formula, symmetry, case, theory, result
monoclinic Ag2CdSnSe2S2, No. 5, -, r2SCAN, valence band edge slope dE_v/dT at 300 K with fixed lattice parameters -0.13 meV/K; zero-point renormalization of the valence band maximum at fixed lattice parameters 21 meV; phonon-induced shift of the valence band top at T = 300 K in a fixed cell -25 meV
tetragonal AgCu2PS4, No. 121, electron carriers, HSE06 with spin–orbit coupling, Seebeck coefficient α for a doping density of 1e+18/cm³ at 300 K -324 μV/K; Seebeck coefficient α for a doping density of 1e+19/cm³ at 300 K -152 μV/K; Seebeck coefficient α for a doping density of 1e+20/cm³ at 300 K -105 μV/K; Seebeck coefficient α for a doping density of 1e+21/cm³ at 300 K -55 μV/K